formula & space group & functional & remark & magnetic moment per atom [Bohr magnetons per atom] \\
\hline
Ni2Pd2Bi3Sb & Pmm2 & r2SCAN meta-GGA & - & 0.00 \\
tetragonal Fe$_2$CaSi$_2$ & I4/mmm & r2SCAN meta-GGA & - & 0.00 \\
tetragonal TaLi$_2$KTe$_4$ & I-42m & r²SCAN+rVV10 & - & 0.00 \\
AuCu3-type YIn3 & Pm-3m & r²SCAN+rVV10 & - & 0.00 \\
Na6MgCl8 & Fm-3m & r²SCAN+rVV10 & - & 0.00 \\
orthorhombic TbAsS & Pnma & r2SCAN meta-GGA & 4f moments left out & 0.00 \\
rhombohedral Bi$_4$K$_3$Te$_8$ & R-3m & r2SCAN meta-GGA & - & 0.00 \\
Th2ZnP2O2 & P-4m2 & r²SCAN+rVV10 & - & 0.00 \\
Na4BaO3 & P-31m & r2SCAN meta-GGA & - & 0.00 \\
TaV2B6 & P6/mmm & r2SCAN meta-GGA & - & 0.00 \\
Al3BPN3 & P3m1 & r2SCAN meta-GGA & - & 0.00 \\
CdGeO$_3$ ilmenite & R-3 & HSE06 hybrid DFT & - & 0.00 \\